DFT results

Within HSE06, a defect pair of silicon on the indium site and hydrogen in an interstitial position in InP (charge +1, spin 1/2, about C3v symmetry, nucleus: P with 1 H at 1.58 Å and 3 In at 2.55 Å, with the most spin) (remark: this charge is never the stable one; the isotropic part lacks core polarization) is found to have an A_iso(³¹P) of 341 MHz and an axial hyperfine parameter b of phosphorus-31 (with A∥ = a + 2b) of 126 MHz.

An F atom (bonded to C, and to Ir of the surface) of intact adsorbed CF3 on p(2×2)-O/Ir(111) (0.25 ML, fcc hollow) (0.98 nm⁻² coverage) was studied in r2SCAN ΔSCF on r2SCAN+rVV10 geometries (remark: its lab check passed, but had no case like this; a bond of the surface opens), where its E_B(F 1s) (E_F = 0, calibrated to one experimental line) equals 685.39 eV.

Iron on the carbon site in orthorhombic Si2CN4 (space group Aea2) was studied in HSE06 (remark: the carriers may be the host's own; a charge may not be stable; this method missed its lab check), where its q_min (lowest stable charge state) equals -3 e.

Within PBEsol, the Σ99 (771)[1-10] symmetric tilt grain boundary in fcc Cu (laterally clamped tension normal to the boundary at 0 K, bicrystal with 66 sites, least width 2.5 Å, boundary spacing 12 Å, 450 eV energy cutoff, clean bicrystal length as gauge length, tension counted positive) (remark: a lower structure of the boundary exists; a rearranged structure's, as it has already given way in part) is found to have a tensile stress at 9% strain of 9.4 GPa, a tensile stress at 12% strain of 13.8 GPa, a tensile stress at 15% strain of 17.6 GPa, a tensile stress at 18% strain of 20.5 GPa, a tensile stress at 21% strain of 22.5 GPa and a tensile stress at 21.75% strain of 22.9 GPa.